a 3-atom Rh cluster on fluorinated α-Al2O3(0001), with 15.3 bridging F per nm², lowest flat-lying form by r2SCAN+rVV10 (remark: the flat form may be barely stable, or a saddle) -> shortest intracluster Rh–Rh distance 2.34 Å, nearest-neighbour distance to surface F 3.35 Å, Bader net charge on the supported cluster (positive = electron-deficient) 0.08 e, sum of the Hirshfeld spin moments of the cluster atoms 3.0 μ_B, E_adh (vs. isolated cluster at its as-adsorbed geometry, positive if bound) 0.38 eV
a 2-atom Rh cluster on α-cristobalite SiO2(101) with 4.9 Si-H per nm², lowest form found, including any reaction with the surface by r2SCAN+rVV10 (remark: it reacts with the surface, and a lower structure may well be missing) -> shortest intracluster Rh–Rh distance 2.44 Å, nearest-neighbour distance to surface H 1.53 Å, Bader net charge on the supported cluster (positive = electron-deficient) -0.84 e, sum of the Hirshfeld spin moments of the cluster atoms 0.0 μ_B, E_adh (vs. isolated cluster at its as-adsorbed geometry, positive if bound) 4.60 eV